| crystal | case | method | remark | result |
|---|---|---|---|---|
| amorphous SiO2 after drying, with 1.4 free OH/nm² and exposed, strained Si centers | surface O atom (bonded to H and Si; donating an H bond to O; 2.5 Å below the adsorbate-free surface's top heavy atom) beside reacted CF3COOH (split into C2F3O2 (on Si) and H (on O)), adsorbate coverage of 0.69 per nm² | r²SCAN+rVV10 | one small patch, and a learned potential made the glass; the surface is metastable, as it has a lower form; other products may be lower | oxygen–hydrogen bond length 0.97 Å; oxygen–silicon bond length 1.61 Å; H···acceptor distance of the hydrogen bond donated to O 1.71 Å |
| a-InGaZnO4 obtained at a quenching rate of 270 K ps⁻¹ | O atom (neighbours Ga at 1.90 Å (which has 5 O), Zn at 1.98 Å (4 O), Zn at 2.05 Å (4 O), In at 2.19 Å (5 O)), melt-quench model no. 1, without defects, 1 eV smearing, energy calibration from the experimental ZnO peak position | r²SCAN with a full core hole | not checked against measurements; a learned potential made the glass | peak absorption cross section at the oxygen K edge (1st peak out of 3) 1.15 Mb; absolute height of the 2nd of 3 peaks in the oxygen K-edge absorption spectrum 0.99 Mb; O K-edge XANES peak cross-section (peak 3 of 3) 0.78 Mb |
| Ru(C2H5)Cl3* + H* → RuCl3* + C2H6* on Ru(0001) | - | r²SCAN+rVV10//rev-vdW-DF2 | the same calculation in rev-vdW-DF2 missed its lab check; only an estimate, as no saddle converged; further bonds break past the saddle | barrier height from the separately adsorbed reactants 0.93 eV |
| clean a-HfO2 | etch step COF2(g) → COF (on 1 Hf and 1 O) + F (on 2 Hf) (COF2 breaking its C-F bond), simulation cell with a 1.19 nm² cross-section parallel to the surface | RPBE//r²SCAN+rVV10 | not checked against measurements; one patch of a glass that a learned potential made | adsorption energy of the reactant in the initial state, negative when bound -0.08 eV; energy of reaction, separated reactants to product -1.87 eV |